First-principles data

[B2GP-PLYP-D3(BJ)//ωB97X-D3(BJ)] gas-phase ion-pair formation e⁻ + InCpMe2 → InMe2⁺ + Cp⁻ + e⁻ (remark: not checked against measurements): reaction threshold energy from thermochemistry at 0 K = 6.65 eV
[r2SCAN+rVV10] Si(111), with one H on each top Si atom, etch step (*Si)3SiH + H2(g) → (*Si)2SiH2 + *SiH (H2 breaking the Si-Si back bond), 1.15 nm² cell: Si-H distance at the transition state (a bond that the reaction forms, shorter of two) = 1.69 Å, Si-H distance at the transition state (a bond that the reaction forms, longer of two) = 1.84 Å, H–H distance at the saddle point, bond broken by the reaction = 1.05 Å, Si–Si distance at the saddle point, bond broken by the reaction = 2.86 Å, lower bound on the imaginary frequency of the transition state = 1319 cm-1
[RPBE//rev-vdW-DF2] layer of adsorbed acetylacetonate ligands on the Al/Co-terminated CoAl(110) surface, 0.91 nm² cell, acac: acetylacetonate (remark: not checked against measurements; the surface itself rearranges): coverage-dependent average formation energy per adsorbate, θ = 3.3 nm⁻², relative to CH4, H2O and H2 in the gas phase = 6.52 eV
[GGA-PBEsol] In-doped Σ9 (221)[1-10] symmetric tilt grain boundary of fcc Cu, 1 solute atom per 0.77 nm² (remark: only its sign in r2SCAN was checked against measurements): Rice-Wang ΔW_sep per solute, most favorable free-surface site on either side of the fracture (< 0 embrittling) = -0.90 eV